Simulation summary

When trihydrido(trimethylamine)aluminium adsorbed on a full inhibitor layer of (dimethylamino)trimethylsilane (bound by SiMe3(NMe2) + H* → SiC3H9* + C2H7N; 2.8 per nm²) on amorphous SiO2 with 4.1 OH per nm² (1.45 nm² cell) is calculated with transition-state theory on ωB97M-V//r²SCAN+rVV10 (remark: not checked against measurements; one patch of a glass that a learned potential made; the slab has a lower form; with estimated vibrations), the log10 of the rate constant of molecular desorption in s⁻¹ (150 °C) is 11.6 and the log10 of the rate constant of molecular desorption in s⁻¹ (250 °C) is 12.6.

When tricarbonyl(cycloheptatriene)molybdenum adsorbed on a full inhibitor layer of pyridine (bound by pyridine → C5H4N* + ½ H2; 4.5 per nm²) on clean TiN (100) facet (slab cell with a surface area of 1.78 nm²) is calculated with transition-state theory on optB88-vdW//r²SCAN+rVV10 (remark: not checked against measurements; its electronic state is in doubt; with estimated vibrations), the log10 of the rate constant of molecular desorption in s⁻¹ (150 °C) is 10.5, the log10 of the rate constant of molecular desorption in s⁻¹ (250 °C) is 12.0 and the log10 of the rate constant of molecular desorption in s⁻¹ (350 °C) is 12.9.

We ran transition-state theory on rev-vdW-DF2//r²SCAN+rVV10 on (cyclopentadienyl)tris(dimethylamido)zirconium adsorbed on a full inhibitor layer of (dimethylamino)trimethylsilane (bound by SiMe3(NMe2) + H* → SiC3H9* + C2H7N; 2.5 per nm²) on non-crystalline HfO2 with 6.7 surface OH groups per square nanometer (slab cell with a surface area of 1.19 nm²) (remark: not checked against measurements; one patch of a glass that a learned potential made; with estimated vibrations) and found that its log10 of the rate constant of molecular desorption in s⁻¹ (150 °C) is 12.3.

We ran transition-state theory on r²SCAN+rVV10 on (cyclopentadienyl)tris(dimethylamido)hafnium adsorbed on a full inhibitor layer of isopropanol (bound by iPrOH → C3H7O* + ½ H2; 3.4 per nm²) on bare (111) face of copper (slab cell with a surface area of 1.48 nm²) (remark: not checked against measurements; with estimated vibrations) and found that its log10 of the rate constant of molecular desorption in s⁻¹ (150 °C) is 12.5.

We ran transition-state theory on optB88-vdW//r²SCAN+rVV10 on bis(diethylamino)silane adsorbed on a full inhibitor layer of butanethiol (bound by BuSH → C4H9S* + ½ H2; 6.1 per nm²), less one molecule per cell, on bare (110) face of tungsten (slab cell with a surface area of 1.48 nm²) (remark: not checked against measurements; the reference layer relaxed to a lower form; with estimated vibrations) and found that its log10 of the rate constant of molecular desorption in s⁻¹ (150 °C) is 10.0, its log10 of the rate constant of molecular desorption in s⁻¹ (250 °C) is 11.7 and its log10 of the rate constant of molecular desorption in s⁻¹ (350 °C) is 12.9.